Relaxed structures from a DFT study of Si on C's site at the C core of the 90° Shockley partial in SiC (F-43m)

They can include metastable forms and reference structures, such as a clean host or a free molecule. Learned potentials proposed many of the starting structures, and made any amorphous part.

The defect in the dipole's cell (C287Si289, charge +1, net moment 1 μB), relaxed in r2SCAN:
576
Lattice="15.0888 -15.1411 0.0158 16.9147 15.1411 -0.0209 0 0 12.3218" pbc="T T T"
Si 17.461 -12.283 0.012
C 12.053 -10.418 0.011
Si 13.839 -9.778 0.01
C 8.44 -7.885 0.016
C 13.822 -7.884 0.007
Si 15.607 -7.255 0.006
C 15.641 -5.365 0.005
C 20.932 -5.372 0.004
Si 22.706 -4.778 0.022
Si 6.601 -4.694 0.011
Si 17.425 -4.735 0.004
C 22.767 -2.878 0.02
C 27.867 -2.924 0.018
C 6.525 -2.803 0.006
C 17.524 -2.846 0.004
Si 2.881 -2.194 0.011
Si 14.024 -2.199 0.003
Si 19.312 -2.219 0.001
C 2.622 -0.307 0.033
C 14.28 -0.316 0.003
Si 0.822 0.322 0.007
Si 6.051 0.362 0.017
C 27.268 2.143 0.012
C 16.269 2.21 -0.002
Si 18.068 2.845 -0.004
Si 29.054 2.829 -0.002
Si 12.82 2.896 -0.001
C 18.149 4.734 -0.001
C 23.541 4.68 0.024
C 12.866 4.762 0.004
Si 25.348 5.33 0.006
Si 14.628 5.375 0.001
Si 19.943 5.359 0.003
C 9.342 7.244 -0.005
C 14.638 7.253 0.004
C 19.965 7.255 0.001
Si 11.109 7.843 0.019
Si 16.403 7.886 -0.001
Si 21.754 7.89 0.004
C 11.093 9.71 0.049
C 16.368 9.773 -0.004
C 21.731 9.79 -0.005
Si 12.843 10.347 0.009
Si 18.132 10.409 -0.007
C 18.037 12.298 -0.014
Si 14.498 12.898 -0.009
Si 10.907 0.5 0.137
Si 23.51 2.76 0.077
Si 24.548 -2.301 0.171
C 25.177 -0.481 0.764
Si 8.809 0.507 1.166
C 9.407 -2.733 1.448
C 26.677 -0.505 1.387
C 14.74 -10.405 1.549
C 20.031 -10.364 1.53
Si 16.509 -9.769 1.548
C 11.129 -7.888 1.547
C 16.492 -7.883 1.545
C 21.778 -7.878 1.537
Si 12.929 -7.253 1.548
Si 23.548 -7.292 1.548
Si 18.262 -7.249 1.544
C 12.963 -5.353 1.547
C 18.292 -5.366 1.543
C 7.549 -5.298 1.547
Si 20.066 -4.751 1.545
Si 9.366 -4.661 1.508
Si 14.767 -4.73 1.547
C 20.148 -2.865 1.539
C 14.869 -2.838 1.549
Si 11.332 -2.152 1.526
Si 16.681 -2.204 1.543
C 22.167 -0.377 1.49
C 16.904 -0.317 1.537
Si 18.711 0.316 1.518
Si 30.21 0.311 1.53
C 3.262 2.23 1.534
C 13.641 2.217 1.54
C 18.942 2.204 1.534
C 8.445 2.321 1.466
Si 15.417 2.849 1.54
Si 20.773 2.817 1.541
Si 4.983 2.906 1.516
Si 10.196 2.946 1.524
C 15.493 4.736 1.541
C 20.838 4.716 1.543
C 26.242 4.665 1.539
C 10.219 4.796 1.537
Si 6.697 5.404 1.507
Si 11.989 5.376 1.543
Si 17.27 5.37 1.539
C 17.291 7.26 1.539
C 22.665 7.254 1.546
Si 13.753 7.867 1.546
Si 19.07 7.894 1.539
C 13.724 9.743 1.55
C 19.043 9.788 1.535
Si 15.474 10.39 1.539
Si 20.823 10.433 1.534
C 15.387 12.275 1.531
Si 17.125 12.929 1.528
C 16.91 14.82 1.527
C 13.059 -12.937 1.551
Si 14.822 -12.293 1.553
Si 11.133 -9.802 1.553
Si 7.543 -7.229 1.558
C 23.548 -5.439 1.555
Si 25.299 -4.841 1.623
C 3.828 -2.812 1.556
Si 21.922 -2.268 1.555
Si 27 -2.347 1.577
Si 5.613 -2.143 1.568
C 5.339 -0.255 1.613
C 11.747 -0.301 1.589
Si 3.486 0.345 1.565
Si 13.488 0.326 1.559
Si 26.273 2.732 1.561
Si 22.645 5.335 1.566
C 11.993 7.24 1.554
C 25.281 -2.994 1.71
C 24.371 2.115 1.655
Si 23.911 0.244 1.911
C 9.086 -0.276 2.891
Si 8.598 -2.103 3.021
C 29.313 -0.339 3.026
Si 21.327 0.273 3.024
Si 27.457 0.264 2.988
Si 7.576 2.949 3.014
C 7.579 4.804 3.042
C 15.719 -12.926 3.092
Si 17.468 -12.284 3.094
C 12.053 -10.42 3.089
C 17.397 -10.4 3.087
Si 13.838 -9.78 3.088
Si 19.151 -9.759 3.081
C 8.441 -7.882 3.095
C 13.824 -7.886 3.086
C 19.133 -7.885 3.082
Si 15.608 -7.255 3.085
Si 20.896 -7.273 3.079
Si 10.236 -7.229 3.084
C 15.645 -5.365 3.084
C 20.905 -5.413 3.084
C 10.255 -5.303 3.071
Si 22.67 -4.845 3.089
Si 12.078 -4.704 3.087
Si 17.429 -4.734 3.083
Si 6.652 -4.635 3.093
C 22.679 -3.017 3.086
C 27.872 -2.919 3.113
C 12.158 -2.806 3.096
C 17.53 -2.846 3.08
C 6.647 -2.668 3.092
Si 2.875 -2.197 3.091
Si 14.014 -2.192 3.092
Si 19.318 -2.221 3.078
C 2.633 -0.306 3.091
C 14.278 -0.308 3.114
C 19.533 -0.332 3.058
Si 0.838 0.324 3.078
Si 10.856 0.346 3.09
Si 16.079 0.325 3.091
C 11.01 2.237 3.058
C 16.274 2.213 3.08
C 21.648 2.161 3.095
C 27.253 2.163 3.068
C 5.821 2.354 3.068
Si 18.071 2.848 3.075
Si 29.042 2.824 3.064
Si 12.784 2.851 3.075
C 12.846 4.731 3.081
C 18.152 4.74 3.078
C 23.54 4.689 3.125
Si 25.35 5.333 3.086
Si 9.342 5.399 3.072
Si 14.617 5.36 3.081
Si 19.948 5.366 3.081
C 14.632 7.241 3.084
C 9.34 7.254 3.08
C 19.975 7.269 3.079
Si 11.111 7.841 3.098
Si 16.399 7.881 3.08
Si 21.768 7.912 3.082
C 11.1 9.695 3.123
C 16.367 9.768 3.078
C 21.763 9.832 3.074
Si 12.841 10.346 3.097
Si 18.13 10.407 3.075
C 18.035 12.295 3.068
Si 14.487 12.911 3.064
Si 6.014 0.503 3.216
Si 23.522 2.771 3.18
Si 24.361 -2.35 3.259
C 23.834 -0.512 3.738
Si 8.104 0.512 4.25
C 22.295 -0.5 4.41
C 26.757 -0.383 4.547
C 8.435 2.322 4.549
C 13.045 -12.938 4.626
Si 14.815 -12.298 4.63
C 14.736 -10.408 4.629
C 20.03 -10.361 4.63
Si 11.152 -9.777 4.629
Si 16.506 -9.772 4.627
C 11.14 -7.872 4.623
C 16.489 -7.886 4.626
C 21.779 -7.878 4.62
Si 18.259 -7.254 4.622
Si 23.548 -7.285 4.635
Si 7.542 -7.226 4.635
Si 12.936 -7.247 4.625
C 12.97 -5.352 4.622
C 18.287 -5.373 4.623
C 23.548 -5.428 4.641
C 7.549 -5.299 4.632
Si 20.059 -4.765 4.621
Si 9.363 -4.662 4.622
Si 14.773 -4.729 4.623
C 20.134 -2.89 4.621
C 3.812 -2.831 4.625
C 14.88 -2.841 4.623
C 9.4 -2.734 4.619
Si 21.903 -2.328 4.607
Si 26.976 -2.278 4.629
Si 16.689 -2.204 4.62
Si 5.578 -2.144 4.63
C 16.923 -0.317 4.62
Si 3.424 0.337 4.65
Si 13.42 0.339 4.648
Si 18.721 0.32 4.6
Si 30.174 0.309 4.581
C 3.255 2.23 4.624
C 13.628 2.22 4.62
C 18.937 2.209 4.615
Si 15.413 2.848 4.617
Si 20.76 2.829 4.615
Si 26.345 2.814 4.633
Si 4.979 2.911 4.621
Si 10.191 2.901 4.597
C 15.489 4.735 4.621
C 20.833 4.727 4.623
C 26.28 4.715 4.619
C 10.214 4.767 4.607
Si 6.698 5.401 4.593
Si 11.984 5.363 4.622
Si 17.269 5.368 4.619
Si 22.638 5.358 4.639
C 11.992 7.228 4.631
C 17.289 7.257 4.62
C 22.661 7.268 4.625
Si 13.753 7.859 4.626
Si 19.069 7.89 4.619
C 13.727 9.733 4.628
C 19.04 9.781 4.615
Si 15.473 10.392 4.617
Si 20.817 10.424 4.614
C 15.384 12.282 4.607
Si 17.123 12.931 4.606
C 16.903 14.824 4.591
Si 25.308 -4.835 4.673
C 25.29 -2.979 4.724
Si 11.289 -2.154 4.651
C 5.166 -0.282 4.684
C 11.563 -0.269 4.695
C 24.56 2.147 4.723
Si 25.011 0.262 4.92
C 7.825 -0.283 5.96
Si 21.477 0.27 6.035
Si 19.327 -2.218 6.15
Si 8.319 -2.137 6.093
C 19.61 -0.333 6.099
C 29.369 -0.341 6.132
Si 16.072 0.324 6.148
Si 27.578 0.262 6.087
C 21.681 2.167 6.128
C 5.873 2.258 6.145
Si 7.586 2.935 6.102
C 7.578 4.792 6.128
Si 9.343 5.384 6.146
C 18.038 12.298 6.149
Si 14.486 12.905 6.143
C 15.711 -12.926 6.173
Si 17.461 -12.283 6.174
C 12.055 -10.414 6.171
C 17.395 -10.396 6.169
Si 13.839 -9.776 6.17
Si 19.148 -9.741 6.162
C 8.442 -7.877 6.175
C 13.824 -7.882 6.167
C 19.137 -7.867 6.163
Si 15.608 -7.253 6.166
Si 20.906 -7.254 6.16
Si 10.242 -7.237 6.163
C 15.644 -5.362 6.166
C 20.929 -5.378 6.166
C 10.271 -5.327 6.15
Si 22.7 -4.789 6.177
Si 6.601 -4.693 6.172
Si 12.088 -4.714 6.161
Si 17.429 -4.733 6.163
C 22.757 -2.9 6.179
C 27.861 -2.923 6.163
C 6.526 -2.803 6.168
C 12.19 -2.824 6.16
C 17.533 -2.843 6.161
Si 2.881 -2.194 6.174
Si 14.025 -2.198 6.162
C 2.621 -0.307 6.197
C 14.279 -0.314 6.162
Si 0.82 0.323 6.171
Si 6.052 0.362 6.178
C 16.269 2.212 6.157
C 27.272 2.158 6.163
C 11.066 2.346 6.153
Si 18.067 2.847 6.152
Si 23.534 2.795 6.184
Si 29.051 2.832 6.154
Si 12.819 2.896 6.16
C 18.149 4.736 6.16
C 23.542 4.704 6.173
C 12.866 4.762 6.165
Si 25.352 5.342 6.159
Si 14.628 5.375 6.163
Si 19.943 5.361 6.162
C 9.341 7.242 6.156
C 14.638 7.252 6.167
C 19.965 7.257 6.162
Si 11.111 7.835 6.171
Si 16.402 7.887 6.161
Si 21.754 7.893 6.166
C 11.096 9.695 6.188
C 16.369 9.773 6.159
C 21.732 9.792 6.157
Si 12.84 10.346 6.161
Si 18.133 10.409 6.155
Si 24.528 -2.334 6.301
Si 10.906 0.501 6.299
C 25.074 -0.514 6.711
Si 8.809 0.507 7.328
C 26.591 -0.502 7.478
C 9.408 -2.732 7.61
C 22.14 -0.369 7.642
Si 18.72 0.316 7.648
C 8.445 2.321 7.627
C 13.054 -12.936 7.709
Si 14.818 -12.294 7.713
C 14.739 -10.405 7.71
C 20.031 -10.364 7.691
Si 11.135 -9.798 7.711
Si 16.507 -9.77 7.708
C 11.13 -7.885 7.707
C 16.492 -7.883 7.706
C 21.776 -7.879 7.698
Si 12.93 -7.252 7.708
Si 23.546 -7.299 7.709
Si 7.544 -7.228 7.718
Si 18.261 -7.249 7.704
C 12.964 -5.352 7.708
C 18.292 -5.366 7.704
C 23.545 -5.443 7.718
C 7.549 -5.297 7.708
Si 9.366 -4.66 7.669
Si 14.768 -4.729 7.706
Si 20.065 -4.75 7.703
C 20.148 -2.863 7.7
C 3.829 -2.812 7.718
C 14.871 -2.837 7.707
Si 21.917 -2.263 7.695
Si 26.99 -2.336 7.704
Si 11.333 -2.152 7.687
Si 16.683 -2.204 7.698
Si 5.613 -2.143 7.73
C 11.748 -0.301 7.749
C 16.909 -0.317 7.681
Si 3.486 0.345 7.727
Si 13.489 0.327 7.719
Si 30.181 0.311 7.677
C 3.262 2.23 7.695
C 13.642 2.218 7.701
C 18.948 2.202 7.684
Si 26.278 2.744 7.696
Si 15.417 2.849 7.701
Si 20.779 2.816 7.683
Si 4.983 2.906 7.678
Si 10.196 2.946 7.685
C 15.493 4.736 7.703
C 20.841 4.715 7.699
C 26.245 4.674 7.695
C 10.218 4.796 7.698
Si 22.648 5.335 7.72
Si 6.696 5.402 7.668
Si 11.989 5.376 7.704
Si 17.271 5.369 7.701
C 11.991 7.239 7.714
C 17.291 7.259 7.702
C 22.666 7.254 7.708
Si 13.751 7.868 7.707
Si 19.071 7.893 7.701
C 13.719 9.747 7.708
C 19.044 9.788 7.697
Si 15.47 10.393 7.698
Si 20.823 10.433 7.696
C 15.379 12.279 7.687
Si 17.118 12.93 7.686
C 16.892 14.821 7.683
Si 25.311 -4.885 7.757
C 25.3 -3.046 7.813
C 5.34 -0.256 7.775
Si 23.913 0.323 7.831
C 24.382 2.166 7.757
C 9.087 -0.277 9.053
Si 27.406 0.262 9.14
C 12.05 -10.424 9.249
C 17.396 -10.4 9.248
Si 13.836 -9.782 9.248
Si 19.151 -9.758 9.242
C 13.822 -7.888 9.247
C 19.133 -7.883 9.243
Si 15.607 -7.256 9.246
Si 20.897 -7.272 9.24
Si 10.236 -7.231 9.244
C 15.642 -5.367 9.245
C 20.905 -5.406 9.246
C 10.255 -5.304 9.232
Si 12.078 -4.704 9.247
Si 17.426 -4.736 9.243
C 17.524 -2.848 9.24
Si 19.306 -2.222 9.235
Si 8.599 -2.104 9.182
C 2.629 -0.306 9.249
C 19.49 -0.332 9.203
C 29.283 -0.338 9.177
Si 0.832 0.324 9.232
Si 16.085 0.323 9.245
Si 21.255 0.29 9.165
C 11.011 2.237 9.22
C 16.277 2.21 9.238
C 21.639 2.162 9.249
C 27.238 2.16 9.22
C 5.821 2.354 9.23
Si 18.076 2.842 9.232
Si 29.038 2.818 9.221
Si 7.576 2.948 9.176
Si 12.785 2.852 9.236
C 12.845 4.733 9.243
C 18.155 4.735 9.238
C 7.579 4.804 9.203
Si 25.35 5.329 9.243
Si 9.342 5.398 9.234
Si 14.617 5.36 9.242
Si 19.95 5.362 9.24
C 14.63 7.242 9.245
C 9.34 7.254 9.242
C 19.976 7.266 9.239
Si 16.398 7.881 9.241
Si 21.77 7.907 9.244
C 16.364 9.769 9.237
C 21.763 9.829 9.236
Si 18.129 10.406 9.235
C 18.032 12.295 9.226
Si 14.479 12.915 9.218
C 15.717 -12.926 9.251
Si 17.467 -12.284 9.254
C 8.441 -7.886 9.256
Si 22.671 -4.85 9.252
Si 6.653 -4.637 9.254
C 22.679 -2.989 9.251
C 27.858 -2.904 9.262
C 12.159 -2.807 9.257
C 6.647 -2.669 9.253
Si 24.443 -2.525 9.348
Si 2.873 -2.197 9.25
Si 14.015 -2.192 9.251
C 14.283 -0.309 9.272
Si 10.858 0.346 9.251
Si 23.518 2.756 9.315
C 23.543 4.676 9.284
Si 11.112 7.837 9.261
C 11.098 9.694 9.284
Si 12.837 10.353 9.253
Si 6.014 0.503 9.377
Si 23.735 -0.375 10.012
Si 8.104 0.512 10.412
C 22.031 -0.47 10.665
Si 30.172 0.307 10.733
C 8.436 2.323 10.71
C 16.901 14.824 10.746
C 13.039 -12.942 10.785
Si 14.813 -12.3 10.79
C 14.734 -10.41 10.79
C 20.03 -10.36 10.791
Si 11.153 -9.78 10.79
Si 16.505 -9.774 10.788
C 11.138 -7.876 10.784
C 16.487 -7.887 10.787
C 21.78 -7.875 10.781
Si 18.257 -7.255 10.784
Si 23.548 -7.285 10.797
Si 7.542 -7.233 10.797
Si 12.935 -7.249 10.786
C 12.968 -5.354 10.783
C 18.282 -5.376 10.785
C 23.551 -5.421 10.803
C 7.548 -5.303 10.793
Si 25.317 -4.85 10.848
Si 20.051 -4.767 10.787
Si 9.363 -4.664 10.784
Si 14.77 -4.731 10.785
C 20.115 -2.896 10.785
C 3.811 -2.831 10.785
C 14.876 -2.843 10.784
C 9.4 -2.736 10.78
Si 21.869 -2.325 10.793
Si 26.998 -2.282 10.807
Si 11.29 -2.155 10.811
Si 16.684 -2.206 10.782
Si 5.578 -2.144 10.79
C 26.809 -0.388 10.765
C 5.165 -0.282 10.843
C 16.915 -0.321 10.782
Si 3.423 0.337 10.808
Si 13.425 0.338 10.808
Si 18.706 0.316 10.769
C 3.255 2.231 10.784
C 13.63 2.219 10.781
C 18.936 2.204 10.777
Si 15.415 2.845 10.777
Si 20.757 2.827 10.781
Si 26.36 2.813 10.788
Si 4.979 2.912 10.781
Si 10.191 2.901 10.758
C 15.491 4.733 10.781
C 20.833 4.723 10.785
C 26.277 4.709 10.782
C 10.215 4.768 10.769
Si 22.64 5.341 10.805
Si 6.699 5.402 10.754
Si 11.984 5.366 10.786
Si 17.271 5.365 10.779
C 11.99 7.233 10.797
C 17.29 7.255 10.78
C 22.663 7.257 10.788
Si 13.752 7.863 10.787
Si 19.069 7.888 10.779
C 13.722 9.739 10.788
C 19.039 9.78 10.774
Si 15.471 10.393 10.776
Si 20.817 10.423 10.774
C 15.379 12.283 10.764
Si 17.121 12.931 10.764
C 25.31 -2.981 10.901
C 11.567 -0.27 10.855
C 24.557 2.151 10.907
Si 25.201 0.334 11.409
C 7.824 -0.284 12.12
C 15.711 -12.927 12.333
C 17.396 -10.395 12.329
Si 19.149 -9.74 12.324
C 19.139 -7.865 12.324
Si 20.908 -7.251 12.323
Si 10.239 -7.241 12.326
C 10.269 -5.33 12.312
Si 12.087 -4.716 12.323
C 12.189 -2.825 12.322
Si 8.319 -2.137 12.254
C 19.56 -0.331 12.298
C 29.418 -0.348 12.305
Si 27.656 0.247 12.295
Si 16.073 0.322 12.316
Si 21.388 0.275 12.267
C 21.658 2.162 12.306
C 5.873 2.258 12.305
C 11.067 2.346 12.313
Si 7.586 2.936 12.263
C 7.578 4.793 12.288
Si 9.344 5.386 12.307
